DFT results

Q: What does RPBE//rev-vdW-DF2 give for the reaction Ir(acac)(CO)2(g) + 27/2 H2O2(g) → Ir(s) + 7 CO2(g) + 17 H2O(g) (acac: acetylacetonate) (remark: this method missed its lab check, putting depositions too far uphill)?
A: The electronic contribution to the reaction energy is -43.38 eV, the Gibbs free energy of reaction at 200 °C and 1 bar partial pressure of each gas is -49.67 eV, the Gibbs free energy of reaction at 300 °C and 1 bar partial pressure of each gas is -50.90 eV and the Gibbs free energy of reaction at 400 °C and 1 bar partial pressure of each gas is -52.11 eV.

Task: estimate the rev-vdW-DF2 result for the reaction 1/2 [RhCl(PF3)2]2(g) + 1/2 chd(g) → Rh(s) + 1/2 C6H6(g) + 2 PF3(g) + HCl(g) (chd: 1,3-cyclohexadiene) (remark: this method missed its lab check, putting depositions too far uphill).
Answer: electronic contribution to the reaction energy 0.96 eV, Gibbs free energy of reaction at 200 °C and 1 bar partial pressure of each gas -1.09 eV, Gibbs free energy of reaction at 300 °C and 1 bar partial pressure of each gas -1.46 eV and Gibbs free energy of reaction at 400 °C and 1 bar partial pressure of each gas -1.83 eV